With r²SCAN+rVV10, we obtain for one Sn atom on a free-standing octahedral (1T) SnS2 monolayer missing one S atom from its upper face (adatom site after deposition from below) a net atomic charge of Sn from Bader analysis of 1.08 e, a Hirshfeld moment on Sn of 0.00 μB, a total spin moment M_tot of 0 μB and a minimum Sn–S separation of 2.51 Å. Calculations on Sn substituting for As at an extrinsic stacking fault (ESF) on (111) in GaAs (gallium arsenide) (F-43m, No. 216) (charge state -1) with r²SCAN (VASP) yield a Bader charge of Sn at the site nearest the fault plane of -0.1 e, a minimum Sn–Ga separation for the site nearest the fault plane of 2.531 Å, a distance of the Sn atom from its nominal position when occupying the site nearest the fault plane of 0.00 Å, a net atomic charge of Sn from Bader analysis, far from the fault of -0.1 e, a shortest nearest-neighbour distance d(Sn–Ga) at a site remote from the fault of 2.531 Å and an off-center displacement of Sn far from the fault of 0.00 Å. With r2SCAN, we obtain for Re on Sn's site in rutile SnO2 (charge +3, atom: Sn with 6 O at 2.02 to 2.23 Å, 3.2 Å from the defect) a ground-state Bader charge of Sn of 2.56 e and a defect-induced change in the Bader charge on tin of -0.02 e. With r2SCAN, we obtain for a Sn_N center in Ta2N (tantalum nitride) (P-31m, No. 162) (most favorable crystallographically distinct site) a q_Bader(Sn) of -1.07 e, a local magnetic moment on Sn of 0.0 μB, a relaxation volume ΔV_rel of 25.6 Å³, a nearest Sn–Ta separation of 2.53 Å and a nearest Sn–N separation of 3.15 Å. With r2SCAN, we obtain for Sn substituting for Si at an extrinsic stacking fault (ESF) on (111) in SiC (F-43m, No. 216) (charge state 0) a Bader charge of Sn at the site nearest the fault plane of 1.64 e, a shortest interatomic distance from Sn at the site adjacent to the fault plane (closest site) of 2.088 Å, a net atomic charge of Sn from Bader analysis, far from the fault of 1.61 e, a Sn nearest-neighbour distance far from the fault plane of 2.089 Å and a relaxation volume Ω_rel in the bulk-like region distant from the fault of 9.7 Å³. With r2SCAN, we obtain for the Sn_Ge–H_i center in Ge (at the measured lattice, charge -1, atom: Sn with 4 Ge at 2.61 to 2.81 Å, part of the defect) a ground-state Bader charge of Sn of 0.26 e. Calculations on an added Sn atom in a-Ta50Si20N30 (relaxed from the largest voids, site-averaged) with r2SCAN (remark: a learned potential made the glass) yield a Bader charge of Sn at the saddle point of the lowest-barrier hop of -0.22 e, an atoms-in-molecules (AIM) volume of Sn at the saddle of the easiest diffusion jump of 21.9 Å³, a magnetic moment of Sn at the easiest hop's saddle of 0.0 μB and a first-neighbor distance of Sn at the saddle of the hop with the lowest activation energy of 2.52 Å. Calculations on single Sn atom on free-standing monolayer 1H-WS2 with a V_WS3 vacancy complex (one W and three neighbouring S, cut from the upper face) (adatom site after deposition from below) with r²SCAN+rVV10 yield a net atomic charge of Sn from Bader analysis of 0.68 e, a Hirshfeld moment on Sn of 0.00 μB, a total spin moment M_tot of 0 μB, a minimum Sn–S separation of 2.70 Å and a minimum Sn–W separation of 3.19 Å.